crystal	symmetry	functional	result
GdCrO4	I4122	r²SCAN+U	number of 5d electrons per gadolinium atom in filled states 1.1; normalized first moment of the occupied Gd 5d projected density of states about the VBM -4.61 eV; number of 4f electrons per gadolinium atom in filled states 7.0; normalized first moment of the occupied Gd 4f projected density of states about the VBM -3.95 eV; number of 3d electrons per chromium atom in filled states 3.9; normalized first moment of the occupied Cr 3d projected density of states about the VBM -4.96 eV
NaTlCa2O4	Imma	r²SCAN	me*[001] 0.29 m_0; effective electron mass in the a direction 0.38 m_0; b-axis electron effective mass 0.41 m_0
CuAs2Se	P3m1	r²SCAN+rVV10	EFG tensor eigenvalue Vzz for Cu 0.47 ×10²¹ V/m²; EFG asymmetry parameter η at the Cu site 0.00; modulus of the copper nuclear quadrupole coupling e²Qq/h 2.48 MHz; frequency of the uppermost Cu NQR line 1.24 MHz; EFG tensor eigenvalue Vzz for Se -1.09 ×10²¹ V/m²; EFG asymmetry parameter η at the Se site 0.00
ZnScCrS4	Imma	r²SCAN	single-crystal elastic constant C44 48.4 GPa; single-crystal elastic constant C55 43.5 GPa; single-crystal elastic constant C66 29.8 GPa